r²SCAN gives K2YF5 in Pnma a mh* along a of 8.0 m0 and a hole eff. mass (b direction) of 49 m0.